First-principles data

According to HSE06 on r2SCAN geometries, an O atom (bonded to 2 In and 2 Zn; 3.90 Å from the defect) at interstitial H (charge -1; as a hydroxyl; nearest metals Zn at 2.5 Å, Ga at 2.7 Å, Zn at 2.7 Å, In at 2.9 Å and In at 2.9 Å) in amorphous In-Ga-Zn oxide (In:Ga:Zn = 2:1:3) (remark: such values missed their lab check; a learned potential made the glass; it may ionize in a larger cell; metals trap two of the electrons, and in HSE06 such forms are almost never as stable as charge +1; includes a lasting rearrangement of the glass) has a ¹⁷O QCC (C_Q) of -1.93 MHz.
At the DD-PBE0 on HSE06 geometries level, Pb on Hf's site in monoclinic HfO2 (P21/c) (charge +1, spin 1/2, about C1 symmetry, nucleus: Hf with 7 O at 2.04 to 2.21 Å, 2.14 Å from the atom with the most spin) shows a site spin magnetisation (Voronoi-cell integration) of -0.014 electrons.
According to optB88-vdW//rev-vdW-DF2, SiHCl₃ adsorbed on the Si-terminated TaSi₂(101̄2) surface pre-covered by 7.9 Br nm⁻² (in-plane cell area 1.53 nm²) (remark: the same calculation in rev-vdW-DF2 missed its lab check on clean surfaces; the surface itself rearranges; an adsorbed state may be short-lived; the layer has a lower arrangement that the search missed; may include a further rebuilding of the surface) has a shift in adsorption energy vs. the clean surface (positive if weaker) of 0.04 eV.
At the collision theory for hard spheres 5 Å across level, the gas-phase protolysis Zr(N(CH₃)₂)4 + HCOOH → Zr(N(CH₃)₂)3(HCOO) + HN(CH₃)₂ (remark: not checked against measurements; no saddle was found, and the real rate may be far lower) shows a base-10 logarithm of an upper limit to the limiting high-pressure rate constant k∞ in cm³ molecule⁻¹ s⁻¹ at 100 °C of -9.5, a base-10 logarithm of an upper limit to the limiting high-pressure rate constant k∞ in cm³ molecule⁻¹ s⁻¹ at 200 °C of -9.4, a base-10 logarithm of an upper limit to the limiting high-pressure rate constant k∞ in cm³ molecule⁻¹ s⁻¹ at 300 °C of -9.4 and a base-10 logarithm of an upper limit to the limiting high-pressure rate constant k∞ in cm³ molecule⁻¹ s⁻¹ at 400 °C of -9.3.
According to r2SCAN on HSE06 geometries, the Hf-Ca pair (Hf_Al–Ca_Al) in α-alumina (charge -1, spin 1/2, about C3 symmetry, nucleus: Hf with 6 O at 2.06 to 2.13 Å, part of the defect and with the most spin) (remark: hardly checked against measurements for such a metal; the orbital term is left out, and may be large; the isotropic part lacks core polarization) has a Hf-177 isotropic HFCC of 78.4 MHz and an axial part (A∥ − A_iso)/2 of the ¹⁷⁷Hf hyperfine tensor of 8.89 MHz.
According to r2SCAN, ZnTe:Sb (F-43m, [Sb] = 1.1×10²¹ cm⁻³, 6.25% of the Te sublattice) (periodic neutral dopants, pristine r2SCAN+rVV10 cell) (remark: not checked against measurements) has a ⟨Δa/a⟩ expected on full cell relaxation of -0.077 %, a Δa/a per unit doping concentration of -0.69 Å3 and a calculated Eg(strained) − Eg(unstrained) for the dopant-induced lattice strain alone of 0.012 eV.
According to r2SCAN, an O atom (bonded to 1 In and 2 Zn; 2.51 Å from the defect) at interstitial H (charge -1; as H on metal; nearest metals Ga at 1.7 Å, In at 1.9 Å, In at 2.3 Å, Zn at 3.2 Å and Ga at 3.5 Å) in amorphous In-Ga-Zn oxide (In:Ga:Zn = 3:1:2) (remark: not checked against measurements; a learned potential made the glass; usually not the lowest form at this charge; without the cell's charged background, about 0.2 eV higher per unit of positive charge; with the core hole its sign may differ) has a ΔEB(O 1s, initial state) with respect to the pristine-film O average of -0.46 eV and an initial-state O 1s core-level binding energy shift relative to the same atom in the defect-free structure of -0.32 eV.
At the r2SCAN+rVV10 with PBEsol's Born charges and ε∞ level, the 8-formula-unit SrTiO₃ perovskite supercell with 4 Bi substituted for Sr and 4 Sc for Ti (single special quasirandom structure, zero stress, SG Cc, pseudocubic a ≤ b ≤ c, monodomain, 0 K, clamped) (remark: this method missed its lab check; the cell is polar, so this may be a frozen ferroelectric's response; omits the quantum motion that keeps real SrTiO3 non-polar) shows a smallest eigenvalue of the static dielectric tensor of 25.8, a second-largest principal static dielectric constant of 40.8 and a static dielectric constant εs (largest principal component) of 66.0.
According to r2SCAN-D4/SMD//B3LYP-D4, the aqueous cleavage of the Si-N bond of SiF3-NHSiF3 (a cluster model of silicon nitride) by acid hydrolysis with H3O⁺ (3 further explicit waters, etchant at 1 mol/L, associative path) (remark: this method missed its lab check; probably too high, as the hydronium must stay beside the bond; ωB97M-V's Si-N barriers are far below those from measured etch rates) has a largest free energy barrier at 25 °C measured from the reactants or any preceding minimum of 41.6 kJ/mol and a common logarithm of the transition-state theory (TST) rate per bond per second in 1 molar etchant at 25 °C of 5.5.
At the DD-RSH-CAM level, Ca on Si's site in Si2ON2 (Cmc21) (remark: the host's gap may be too wide) shows a (+/0) thermodynamic transition level above the valence band edge of 2.15 eV and a (+/0) thermodynamic transition level below the conduction band edge of 5.98 eV.
At the RPBE level, a single Hf adatom on Ni(100) shows a nearest-neighbor Ni distance at the saddle point of the minimum-barrier hop of 2.26 Å, an adatom height at the transition state of the easiest hop, relative to the clean surface's outermost atom of 1.66 Å, a Bader charge at the transition state for the most favourable hop of 1.08 e and an abs(ms) of the adatom from Hirshfeld partitioning, saddle point of the lowest-barrier hop of 0.25 μ_B.
According to PBEsol on r2SCAN geometries, vacancy-mediated migration of Au in Pd₂Si (palladium silicide) (P6̄2m) (on the Pd sublattice, in a pair with one Pd vacancy) (remark: not checked against measurements) has a solute–vacancy binding energy (positive = attractive) of 0.04 eV.
According to ωB97X-D3(BJ), the RuCl₃I···AlClI₂ product complex formed by gas-phase ligand exchange between RuCl₄ and AlI₃ (S = 0) (remark: spin-contaminated) has a Ru-Cl bond length (bond that breaks during the reaction) of 2.47 Å, a Mayer bond index of the Ru-Cl bond that the reaction cleaves of 0.55, an Al-I bond length (bond that breaks during the reaction) of 4.07 Å, a Mayer bond index of the Al-I bond that the reaction cleaves of 0.00, a Ru–I separation for the bond created by the reaction of 2.45 Å and a Mayer bond order of the Ru–I bond formed in the reaction of 1.43.
According to HSE06-D3(BJ), the band of the Si-O stretch of OH bonded to Si (mixed with the motion of the slab's own bonds; 3 modes per cell) at the reacting site after the step O-H* + HfI4 → O-HfI3* + HI on α-cristobalite SiO2(101) with 4.9 single silanols per nm² (1.6 nm² cell) (remark: the product may have lower forms) has an average length of the stretching bonds of 1.617 Å.
At the ωB97M-V/SMD//B3LYP-D4 level, the second transition state for cleavage of the Si–Ge bond in the SiGe cluster model Si(OH)₃-Ge(SiH₃)₃ by HF₂⁻ in water (3 further explicit waters, etchant at 1 mol/L, associative path; at this point: Si-Ge breaks) shows a Wiberg bond index (WBI) for the Si-Ge bond to the departing group of 0.36, an intrinsic atomic orbital partial charge on the central silicon atom of 1.85 e and an intrinsic atomic orbital (IAO) charge of the departing germanium of -0.58 e.
At the r2SCAN on r2SCAN+rVV10 geometries level, one HF molecule in amorphous As₂Se₃ network (diffusion bottleneck in a single cell, its center 2.06 Å from the closest atom of the guest-free glass, closest contact d(H–Se) = 2.03 Å) (remark: not checked against measurements; a learned potential made the glass; a lower path may be missing) shows an energy barrier for permeation from the gas phase to the highest saddle point on the most favourable path through the glass of 0.45 eV and a diffusion barrier (highest point on the lowest-barrier path through the glass, relative to the lowest-energy site) of 0.82 eV.